According to RPBE//rev-vdW-DF2, the reaction HCOOH* → HCO* + OH* on Mo(110) precovered with 2.3 (EtCp) per nm² (1.75 nm² cell) (remark: any barrier to entering the layer is left out) has an E_a,app (from the gas-phase reactant) of 0.57 eV.
At the RPBE//rev-vdW-DF2 level, the reaction Ru(Me-amd)2(CO)2* → Ru(CH3NC(CH3)NCH2)(Me-amd)(CO)2* + H* on Ru(10-15) precovered with 1.8 Me-amd per nm² (1.69 nm² cell, Me-amd: N,N'-dimethylacetamidinate) shows an E_a,app (from the gas-phase reactant) of 1.76 eV.
At the rev-vdW-DF2 level, the reaction CH3OH* → CH3* + OH* on Ir(211) precovered with 1.6 hfac per nm² (1.82 nm² cell, hfac: hexafluoroacetylacetonate) (remark: this method missed its lab check on clean surfaces' barriers; any barrier to entering the layer is left out) shows an E_a,app (from the gas-phase reactant) of 0.11 eV.
At the RPBE//rev-vdW-DF2 level, the reaction RhF6* → RhF5* + F* on Rh(111) precovered with 9.9 F per nm² (1.01 nm² cell) (remark: any barrier to entering the layer is left out) shows an E_a,app (from the gas-phase reactant) of 0.54 eV.
According to r2SCAN+rVV10//rev-vdW-DF2, F loss from MoF₆* to give MoF₅* and F* on the Si-terminated (112) facet of tetragonal-phase MoSi₂ already carrying 19.4 Mo adatoms per nm² (in-plane cell area 1.24 nm²) (remark: the same calculation in rev-vdW-DF2 missed its lab check on clean surfaces' barriers; further bonds break past the saddle) has an E_a,app (from the gas-phase reactant) of -6.30 eV.